DFT results

When Mo3S2Se4 in P-3m1, #164 is calculated with r2SCAN+rVV10, the ΔE_f is -0.59 eV atom⁻¹. When AgCu6Ge in P-6m2, #187 is calculated with DFT-LDA, the ΔE_f is 0.02 eV atom⁻¹. When Hg4Se3Te in Amm2 is calculated with r2SCAN meta-GGA, the ΔE_f is -0.23 eV atom⁻¹. We ran DFT-LDA on AsPdY in F-43m, #216 and found that its ΔE_f is -1.14 eV atom⁻¹. When ClCsF6 in R-3m, #166 is calculated with r2SCAN+rVV10, the ΔE_f is -1.35 eV atom⁻¹. We ran DFT (PBEsol) on SrCaPtAl in R3m and found that its ΔE_f is -0.63 eV atom⁻¹. When Mn3Si (cubic, Fm-3m) is measured, the formation enthalpy is -110.5 kJ/mol (298 K). We ran MS-PBEl on Mn3Si (trimanganese silicide) in Pm-3m, #221 and found that its ΔE_f is -0.21 eV atom⁻¹. When Heusler Pd2ScSn is calculated with r2SCAN+SOC, the ΔE_f is -0.90 eV atom⁻¹.